Within DFT (PBEsol), the 8-formula-unit SrTiO3 perovskite supercell with 3 Y substituted for Sr and 3 Al for Ti (single quasirandom configuration, fully relaxed at zero pressure) (remark: not checked against measurements) is found to have a formation energy relative to 0.625 perovskite SrTiO3 + 0.375 perovskite YAlO3 of 171.9 meV per formula unit.